Simulation summary

HSE06 gives Ca<sub>2</sub>BiNbO<sub>6</sub> (space group C2/m) (ε_[010] = -1%, uniaxial) a maximum first-shell bond length around calcium of 2.414 angstrom and a strain averaged over the two transverse directions of 0.263 %.